First-principles data

Formula, Space group, System, Theory, Result
Pd13Zn3, I4/mmm, -, r2SCAN, mass density 11.21 g/cc; energy relative to competing phases 15 meV/atom; cohesive energy of the solid 3.86 eV per atom; D(EF) 0.95 per eV per atom
orthorhombic Ti2FeRu2Rh3B2(310) surface, Pbam, slab: large, RPBE, adsorption energy of H2O calculated with the RPBE functional -0.69 eV; adsorption energy of NH3 calculated with the RPBE functional -0.92 eV; RPBE adsorption energy difference (H2O minus NH3) 0.231 eV
tetragonal AgCd2AlTe4, I-42m, v(Cd)[0] center, r2SCAN+rVV10, ΔM_tot per vacancy 0.00 Bohr magnetons
cubic perovskite RbPaO3(110) surface, -, -, r2SCAN+rVV10, surface energy σ 1.22 J/m2